Simulation summary

* ZnSnF6 (R-3), (10-10) surface, 7.6 Å film: DFT (r2SCAN) EA 5.8 eV
* La3YAg4O4 (I4mm, #107): r2SCAN-L (remark: doubtful: it includes the strain energy of another functional's geometry) enthalpy of mixing ΔH_mix from the P4/nmm end members LaAgO and YAgO 6.133 meV/atom
* BaPdO3 (C2/m, #12): r2SCAN+D3(BJ) formation energy -1.7 eV atom⁻¹
* PdAu3In3Sn3 (P3m1, #156), neutral missing gold atom (next to 1 Au, 1 In and 6 Sn), 30-atom simulation cell: DFT (PBEsol) near-Fermi-level density of states (DOS, window half-width ≈ 0.4 eV) 0.364 states/eV per atom
* PtNi5Al6 (Cmmm, #65), (010) face, 12.3 Å thick layer: DFT (PBEsol) near-Fermi-level density of states (DOS, window half-width ≈ 0.2 eV) 0.451 states/eV per atom
* La2ZnGa2 (C2/m, #12): DFT (r2SCAN) near-Fermi-level density of states (DOS, window half-width ≈ 0.2 eV) 0.496 states/eV per atom
* Mg4Pd9AuP4 (Cm, #8), two solute atoms far from each other: optB88-vdW near-Fermi-level density of states (DOS, window half-width ≈ 0.4 eV) 0.261 states/eV per atom
* SrYPt2P2 (P-3m1, #164), arsenic incorporated on the phosphorus sublattice, 1 of 8 replaced: BEEF-vdW near-Fermi-level density of states (DOS, window half-width ≈ 0.4 eV) 0.337 states/eV per atom
* ordered AgGaSe0.75S1.25 (P1, #1): DFT (r2SCAN) electron effective mass 0.15 m0
* melilite-type Ba2CuGe2O7, (100) face, 4.2 Å thick layer: hybrid DFT (HSE06) VBM depth below vacuum 6.0 eV
* cubic Laves phase NbCo2, rhodium incorporated on the niobium sublattice, 1 of 8 replaced: DFT (r2SCAN) (remark: doubtful: the cells may be in different spin or electronic states, so their differences needn't come from the stated change) near-Fermi-level density of states (DOS, window half-width ≈ 0.4 eV) 1.087 states/eV per atom, total magnetization of the cell 27.84 μB
* rock-salt PbSe (Fm-3m), Si substituting for Pb, 6.25% Si: r2SCAN+rVV10 length of lattice vector a 6.135 Å, average nearest-neighbor distance at the 6-coordinate dopant site 2.981 Å, atomic volume change ΔΩ/Ω0 -0.636 %
* FeCo4 (R-3m): optB88-vdW calculated band gap Eg 0.0 eV
* CsScTl2Cl6 (R3): DFT (PBEsol) length of lattice vector a 7.681 Å, lattice constant c 19.70 Å
* Pt5PdCu6 (P2/m, #10), (001) face, 19.5 Å thick layer: DFT (r2SCAN) electron work function 5.3 eV
* Ir3Co (P-6m2, #187), (11-20) face, 4.0 Å thick layer: PBEsol+SOC (remark: doubtful) magnetization M 0.5 μB per atom
* In5NP2As2 (Cm, #8), (010) face, 6.1 Å thick layer: hybrid DFT (HSE06) VBM depth below vacuum 5.5 eV
* MgHfZn2 (P4/mmm): DFT (PBEsol) near-Fermi-level density of states (DOS, window half-width ≈ 0.4 eV) 0.377 states/eV per atom
* ScF3 (Pm-3m): DFT (LDA) polycrystalline shear modulus in the Voigt-Reuss-Hill approximation 41.77 GPa, Young's modulus E in the Hill approximation 111.4 GPa, single-crystal elastic constant C11 299.0 GPa, single-crystal elastic constant C12 17.33 GPa, single-crystal elastic constant C44 12.52 GPa, Poisson's ratio (Voigt–Reuss–Hill average) 0.333
* cubic hafnium vanadate (Pa-3, #205), arsenic incorporated on the oxygen sublattice (next to 2 V), 1 of 28 replaced: vdW-DF-C09 calculated largest eigenvalue gap in the neighborhood of the Fermi level 1.255 eV, calculated occupied-unoccupied gap 0.000 eV
* CaAu2Si2 (I4/mmm, #139), neutral missing calcium atom, 25-atom host supercell, chemical potentials taken from the elemental phases: r2SCAN+SOC ΔEf 3.7 eV
* Al (aluminium) (I4/mmm, #139): HISS near-Fermi-level density of states (DOS, window half-width ≈ 0.4 eV) 0.307 states/eV per atom
* In3Ga5Se8 (P3m1), Sn substituting for Ga (site 4 of 5), 1 in 15: HSE06+D3(BJ) (remark: doubtful) calculated largest eigenvalue gap in the neighborhood of the Fermi level 0.773 eV, total magnetization of the cell 1 μB
* Ti6Rh7Al16 (Fm-3m, #225), copper incorporated on the rhodium sublattice (site 1 of 2), 1 of 7 replaced: hybrid DFT (HSE06) (remark: doubtful: it includes the strain energy of another functional's geometry) substitution energy 1.8 eV
* IrCu (C2/m, #12), (100) face, 17.1 Å thick layer: r2SCAN+SOC electron work function 5.2 eV
* Rb2BaCd2Se2S2 (Cm, #8): AM05 (remark: doubtful: it includes the strain energy of another functional's geometry) enthalpy of mixing ΔH_mix from the C2/m end members Rb2BaCd2Se4 and Rb2BaCd2S4 1.833 meV/atom
* HfSn4SSe9 (Cm): PET-MAD-S 1.6+D3(BJ) (machine-learned potential) V/N 26 Å3/atom
* IrCoGe2 (Fm-3m, #225), (110) face, 8.5 Å thick layer: hybrid DFT (HSE06) calculated band gap Eg 0.0 eV
* TaTi9Rh6 (P4/mmm, #123), intermediate pair: DFT (PBEsol) near-Fermi-level density of states (DOS, window half-width ≈ 0.4 eV) 0.910 states/eV per atom, pair binding energy (negative = bound) 0.025 eV
* β-selenious anhydride, niobium incorporated on the selenium sublattice (site 1 of 2), 1 of 8 replaced: rVV10 total magnetization of the cell 1 μB, largest single-site spin moment (m_max) 0.400 μB
* PtNi2B (Cmcm, #63): HSE12+SOC V/N 10 Å3/atom
* Zr6PdSn2 (P31m, #157), antimony incorporated on the tin sublattice, 1 of 6 replaced: DFT (r2SCAN) length of lattice vector a 7.969 Å, lattice constant c 3.613 Å, average nearest-neighbor distance at the 9-coordinate dopant site 3.010 Å, atomic volume change ΔΩ/Ω0 -0.072 %